compound  case  theory  remark  result
clean (111) surface of nickel  surface Ni atom (bonded to H and 9 Ni, and to N of the adsorbate; 0.2 Å above the adsorbate-free surface's top heavy atom) beside the adsorbed product of the step NH3 → NH2* + H* (NH3 dissociates at a bond to H), adsorbed at an areal density of 1.20/nm²  PBEsol ΔSCF on r²SCAN+rVV10 geometries  the product may have lower forms; about the mean of a spin-split line  Ni 2p3/2 binding energy shift relative to the substrate peak 0.14 eV
bare (010) surface of NiSi (space group Pnma, b < a and b < c)  surface Ni atom (bonded to 4 Si, and to Br and Ti of the adsorbate; 0.3 Å above the adsorbate-free surface's top heavy atom; one of 2 alike) beside reacted TiBr4 (split into Br3Ti (on Ni and Si) and Br (on Si)), adsorbed at an areal density of 0.89/nm²  r²SCAN ΔSCF on r²SCAN+rVV10 geometries  its lab check passed, but had no case like this; the thin slab distorts; the surface is metastable, as it has a lower form; other products may be lower  Ni 2p3/2 binding energy shift relative to the substrate peak -0.95 eV; initial-state contribution to the substrate-referenced nickel 2p3/2 binding-energy shift -0.94 eV; final-state contribution to the Ni 2p3/2 core-level shift relative to the substrate peak -0.01 eV